DFT results

With DFT-HSE06, we obtain for orthorhombic Pd3B in Pnma a density of states within about 0.4 eV of the Fermi energy of 0.273 states/eV per atom.
With DFT-HSE06, we obtain for the orthorhombic Pt3Ba2 (110) surface in Cmce (4.9-Å-thick slab) a CBM depth below vacuum of 2.6 eV.